Calculated properties

When Zn<sub>2</sub>InSb<sub>2</sub> (I4/mmm, #139) is calculated with r²SCAN+rVV10, the wavelength of the dip in reflectivity is 540 nm and the minimum reflectance of the dip is 45 %. When Fe<sub>6</sub>RhSi (P4/mmm, #123) is calculated with r2SCAN, the wavelength of the dip in reflectivity is 400 nm and the minimum reflectance of the dip is 51 %. We ran r2SCAN on NaCuTiSeS<sub>2</sub> (Cmcm, #63) and found that its wavelength of the dip in reflectivity is 440 nm and its minimum reflectance of the dip is 20 %. We ran r2SCAN on ZrTiCo (P4/nmm, #129) and found that its wavelength of the dip in reflectivity is 510 nm and its minimum reflectance of the dip is 49 %. We ran r2SCAN on Ca<sub>2</sub>PtZn<sub>4</sub>Ge<sub>3</sub> (P-4m2, #115) and found that its wavelength of the dip in reflectivity is 700 nm and its minimum reflectance of the dip is 40 %. We ran r2SCAN on Sc3MgC (Pm-3m) and found that its wavelength of the dip in reflectivity is 480 nm and its minimum reflectance of the dip is 47 %. When ZrZnGe (P4/nmm) is calculated with r2SCAN, the wavelength of the dip in reflectivity is 390 nm and the minimum reflectance of the dip is 47 %. When La<sub>4</sub>Pt<sub>2</sub>I<sub>3</sub> (P-3m1, #164) is calculated with r²SCAN+rVV10, the wavelength of the dip in reflectivity is 480 nm and the minimum reflectance of the dip is 18 %. When LaMg<sub>4</sub>Ir<sub>2</sub> (P4<sub>2</sub>/mnm, #136) is calculated with r2SCAN, the wavelength of the dip in reflectivity is 420 nm and the minimum reflectance of the dip is 54 %. When SmRuSi (P4/nmm, #129) is calculated with r2SCAN, the wavelength of the dip in reflectivity is 620 nm and the minimum reflectance of the dip is 40 %. We ran r2SCAN on Sr<sub>3</sub>Al<sub>2</sub>Si<sub>4</sub> (C2/m, #12) and found that its wavelength of the dip in reflectivity is 580 nm and its minimum reflectance of the dip is 27 %. We ran r2SCAN on SrAgAu<sub>2</sub>Al<sub>2</sub> (P-3m1, #164) and found that its wavelength of the dip in reflectivity is 410 nm and its minimum reflectance of the dip is 48 %. When Y<sub>8</sub>CAs<sub>3</sub>Te<sub>3</sub> (R-3m, #166) is calculated with r²SCAN+rVV10, the wavelength of the dip in reflectivity is 680 nm and the minimum reflectance of the dip is 21 %. When SrPtAuAl<sub>5</sub> (Imm2, #44) is calculated with r2SCAN, the wavelength of the dip in reflectivity is 670 nm and the minimum reflectance of the dip is 50 %. When CaLaPd<sub>2</sub>Cu<sub>2</sub> (P-3m1, #164) is calculated with r2SCAN, the wavelength of the dip in reflectivity is 610 nm and the minimum reflectance of the dip is 46 %. When Ag<sub>3</sub>Zn<sub>3</sub>In (P6<sub>3</sub>/m, #176) is calculated with r2SCAN, the wavelength of the dip in reflectivity is 650 nm and the minimum reflectance of the dip is 66 %. We ran r2SCAN on CaRu<sub>2</sub>Ge<sub>2</sub> (Fddd, #70) and found that its wavelength of the dip in reflectivity is 660 nm and its minimum reflectance of the dip is 41 %. When Mg<sub>5</sub>RuZn<sub>6</sub> (Cmmm, #65) is calculated with r2SCAN, the wavelength of the dip in reflectivity is 490 nm and the minimum reflectance of the dip is 63 %. We ran r2SCAN on Y4Ru3Ag (P4/mmm) and found that its wavelength of the dip in reflectivity is 390 nm and its minimum reflectance of the dip is 36 %. When ScMn2Ni9 (P4/mmm) is calculated with r2SCAN, the wavelength of the dip in reflectivity is 720 nm and the minimum reflectance of the dip is 50 %. When DyPdTl (P-62m, #189) is calculated with r2SCAN, the wavelength of the dip in reflectivity is 440 nm and the minimum reflectance of the dip is 45 %. We ran r2SCAN on CuAgAu<sub>2</sub> (P4/mmm, #123) and found that its wavelength of the dip in reflectivity is 440 nm and its minimum reflectance of the dip is 41 %. When SrAgSb2 (P4/nmm) is calculated with r²SCAN+rVV10, the wavelength of the dip in reflectivity is 480 nm and the minimum reflectance of the dip is 18 %. We ran r2SCAN on Ti<sub>2</sub>RhPd (P4/mmm, #123) and found that its wavelength of the dip in reflectivity is 480 nm and its minimum reflectance of the dip is 48 %. We ran r2SCAN on BaCuGaGe<sub>2</sub> (I-4m2, #119) and found that its wavelength of the dip in reflectivity is 700 nm and its minimum reflectance of the dip is 49 %. We ran r2SCAN on Y<sub>3</sub>Pt<sub>7</sub>Cu<sub>2</sub> (R-3m, #166) and found that its wavelength of the dip in reflectivity is 620 nm and its minimum reflectance of the dip is 59 %. When LaNiCuSn2 (P4/nmm) is calculated with r2SCAN, the wavelength of the dip in reflectivity is 420 nm and the minimum reflectance of the dip is 42 %. When Li<sub>4</sub>AgGaAl<sub>2</sub> (P-4m2, #115) is calculated with r2SCAN, the wavelength of the dip in reflectivity is 600 nm and the minimum reflectance of the dip is 34 %. We ran r2SCAN on Ba<sub>2</sub>Pd<sub>4</sub>PtSb<sub>3</sub> (P-4m2, #115) and found that its wavelength of the dip in reflectivity is 410 nm and its minimum reflectance of the dip is 31 %. We ran r2SCAN on HfNiCuAl (P-3m1, #164) and found that its wavelength of the dip in reflectivity is 650 nm and its minimum reflectance of the dip is 44 %. We ran r2SCAN on Sc<sub>4</sub>CO<sub>3</sub> (Pm-3m, #221) and found that its wavelength of the dip in reflectivity is 530 nm and its minimum reflectance of the dip is 15 %. When SrSn (Cmcm, #63) is calculated with r2SCAN, the wavelength of the dip in reflectivity is 440 nm and the minimum reflectance of the dip is 40 %.